First-principles data

monoclinic IrCo5 in C2/m, Ir-193 Mossbauer data
functional: r2SCAN
quadrupole splitting (Ir): 0.73 mm/s
field gradient Vzz (Ir): 4.25 ×10²¹ V/m²
field gradient's asymmetry (Ir): 0.83

tetragonal Au2AgTi in P4/mmm, Au-197 Mossbauer data
functional: r2SCAN
quadrupole splitting (Au): -0.41 mm/s
field gradient Vzz (Au): -3.89 ×10²¹ V/m²
field gradient's asymmetry (Au): 0.00

Cs2NaAu2 in C2/c, 197Au Mössbauer spectrum
functional: r2SCAN
quadrupole splitting (Au): -1.88 mm/s
field gradient Vzz (Au): -16.1 ×10²¹ V/m²
field gradient's asymmetry (Au): 0.79

La2PtAuZn4 in Amm2, 197Au Mössbauer spectrum
functional: r2SCAN
quadrupole splitting (Au): 3.37 mm/s
field gradient Vzz (Au): 31.4 ×10²¹ V/m²
field gradient's asymmetry (Au): 0.25

CrAuSn4 in P4/mcc, 197Au Mössbauer spectrum
functional: r2SCAN
quadrupole splitting (Au): 0.57 mm/s
field gradient Vzz (Au): 5.34 ×10²¹ V/m²
field gradient's asymmetry (Au): 0.00

trigonal IrFeCl6 in P-31c, Ir-193 Mossbauer data
functional: r²SCAN+rVV10
quadrupole splitting (Ir): 0.05 mm/s
field gradient Vzz (Ir): 0.36 ×10²¹ V/m²
field gradient's asymmetry (Ir): 0.00

hexagonal Zn3Au2Ba in P6/mmm, Au-197 Mossbauer data
functional: r2SCAN
quadrupole splitting (Au): -1.24 mm/s
field gradient Vzz (Au): -11.7 ×10²¹ V/m²
field gradient's asymmetry (Au): 0.00

rhombohedral Ir3Ca2Ge in R-3m, Ir-193 Mossbauer data
functional: r2SCAN
quadrupole splitting (Ir): -3.53 mm/s
field gradient Vzz (Ir): -22.8 ×10²¹ V/m²
field gradient's asymmetry (Ir): 0.12

Y2IrB6 in Pbam, 193Ir Mössbauer spectrum
functional: r2SCAN
quadrupole splitting (Ir): -1.26 mm/s
field gradient Vzz (Ir): -8.15 ×10²¹ V/m²
field gradient's asymmetry (Ir): 0.15

hexagonal Sn2Ga3IrSc3 in P-62m, Ir-193 Mossbauer data
functional: r2SCAN
quadrupole splitting (Ir): 0.42 mm/s
field gradient Vzz (Ir): 2.71 ×10²¹ V/m²
field gradient's asymmetry (Ir): 0.00

Sr2CaAu in Pnma, 197Au Mössbauer spectrum
functional: r2SCAN
quadrupole splitting (Au): -1.52 mm/s
field gradient Vzz (Au): -13.1 ×10²¹ V/m²
field gradient's asymmetry (Au): 0.76

tetragonal InAu2MgSr in I-4m2, Au-197 Mossbauer data
functional: r2SCAN
quadrupole splitting (Au): 2.10 mm/s
field gradient Vzz (Au): 17.7 ×10²¹ V/m²
field gradient's asymmetry (Au): 0.89

FrAuNpTe3 in Cmcm, 197Au Mössbauer spectrum
functional: r²SCAN+rVV10
quadrupole splitting (Au): -0.56 mm/s
field gradient Vzz (Au): -5.23 ×10²¹ V/m²
field gradient's asymmetry (Au): 0.23

monoclinic AuRu2La6 in C2/m, Au-197 Mossbauer data
functional: r2SCAN
quadrupole splitting (Au): 2.34 mm/s
field gradient Vzz (Au): 21.4 ×10²¹ V/m²
field gradient's asymmetry (Au): 0.43

tetragonal IrAg3O4 in P4_122, Ir-193 Mossbauer data
functional: r2SCAN
quadrupole splitting (Ir): 1.81 mm/s
field gradient Vzz (Ir): 10.6 ×10²¹ V/m²
field gradient's asymmetry (Ir): 0.82

tetragonal PtIrZr6 in I4/mmm, Ir-193 Mossbauer data
functional: r2SCAN
quadrupole splitting (Ir): -3.08 mm/s
field gradient Vzz (Ir): -20.0 ×10²¹ V/m²
field gradient's asymmetry (Ir): 0.00

SrCaAuAl in Amm2, 197Au Mössbauer spectrum
functional: r2SCAN
quadrupole splitting (Au): 2.81 mm/s
field gradient Vzz (Au): 24.1 ×10²¹ V/m²
field gradient's asymmetry (Au): 0.79

Y2MgIrO6 in R3, 193Ir Mössbauer spectrum
functional: r2SCAN
quadrupole splitting (Ir): -4.58 mm/s
field gradient Vzz (Ir): -29.6 ×10²¹ V/m²
field gradient's asymmetry (Ir): 0.12

hexagonal Au2Cu3Sr in P6/mmm, Au-197 Mossbauer data
functional: r2SCAN
quadrupole splitting (Au): -2.47 mm/s
field gradient Vzz (Au): -23.3 ×10²¹ V/m²
field gradient's asymmetry (Au): 0.00

tetragonal Cu4IrSc5 in P4/mmm, Ir-193 Mossbauer data
functional: r2SCAN
quadrupole splitting (Ir): -0.39 mm/s
field gradient Vzz (Ir): -2.56 ×10²¹ V/m²
field gradient's asymmetry (Ir): 0.00

orthorhombic Au2Na4AsP in Amm2, Au-197 Mossbauer data
functional: r2SCAN
quadrupole splitting (Au): -5.38 mm/s
field gradient Vzz (Au): -49.1 ×10²¹ V/m²
field gradient's asymmetry (Au): 0.46

tetragonal AuIrBa2C in P4/mmm, Ir-193 Mossbauer data
functional: r2SCAN
quadrupole splitting (Ir): -14.44 mm/s
field gradient Vzz (Ir): -93.6 ×10²¹ V/m²
field gradient's asymmetry (Ir): 0.00

orthorhombic BiAuMg4 in Pmc2_1, Au-197 Mossbauer data
functional: r2SCAN
quadrupole splitting (Au): -1.70 mm/s
field gradient Vzz (Au): -15.1 ×10²¹ V/m²
field gradient's asymmetry (Au): 0.62

hexagonal In3AuLa3Ge2 in P-62m, Au-197 Mossbauer data
functional: r2SCAN
quadrupole splitting (Au): -0.53 mm/s
field gradient Vzz (Au): -4.99 ×10²¹ V/m²
field gradient's asymmetry (Au): 0.00